We ran r2SCAN+rVV10 on SiH3(NMe2) adsorbed on α-quartz SiO2(0001) with 9.7 geminal silanols per nm² (molecular adsorbate, areal density 0.70 nm⁻²) and found that its shortest hydrogen bond (O-H···N, from the surface's H to the acceptor) is 1.61 Å, its largest change in Si-N bond length on adsorption is 0.044 Å and its largest change in C-N bond length on adsorption is 0.020 Å.

When gaseous SiF2(CH3)2 (10 Pa in a N$_2$ background of 100 Pa) is calculated with unimolecular rate theory on r2SCAN-D4//PBE0-D3(BJ) (remark: the same calculation in ωB97M-V missed its lab check on main-group rates; faster routes may be missing), the log10 of an upper bound on the total one-step unimolecular decomposition rate in s⁻¹ (100 °C) is -34.4, the log10 of an upper bound on the total one-step unimolecular decomposition rate in s⁻¹ (200 °C) is -23.2, the log10 of an upper bound on the total one-step unimolecular decomposition rate in s⁻¹ (300 °C) is -15.8, the log10 of an upper bound on the total one-step unimolecular decomposition rate in s⁻¹ (400 °C) is -10.7 and the temperature at which an upper bound on the total one-step unimolecular decomposition rate reaches 0.01 s⁻¹ is 690 °C.

When InAs in F-43m (in tension along [100], other stresses relaxed) is calculated with DFT (r2SCAN), the transverse strain (perpendicular to the load and to [010], at 1% tensile strain) is -0.4 %, the transverse strain (perpendicular to the load and to [010], at 2.5% tensile strain) is -0.9 %, the transverse strain (perpendicular to the load and to [010], at 5% tensile strain) is -1.6 %, the transverse strain (perpendicular to the load and to [010], at 7.5% tensile strain) is -2.4 %, the transverse strain (perpendicular to the load and to [010], at 10% tensile strain) is -3.1 % and the transverse strain (perpendicular to the load and to [010], at 12.5% tensile strain) is -3.7 %.

We ran transition-state theory on r2SCAN+rVV10 on isolated Ru_ad on Cu(100) with a 1/4 ML C adlayer (remark: not checked against measurements; the adatom is metastable, as it's lower once it enters or rearranges the surface; the added element's arrangement is assumed; the prefactor is assumed, and may be tenfold off) and found that its rate per path of hopping in the easiest direction (25 °C) is 420000 s⁻¹, its rate per path of hopping in the easiest direction (100 °C) is 1.5e+07 s⁻¹, its rate per path of hopping in the easiest direction (250 °C) is 9e+08 s⁻¹ and its rate per path of hopping in the easiest direction (400 °C) is 9.4e+09 s⁻¹.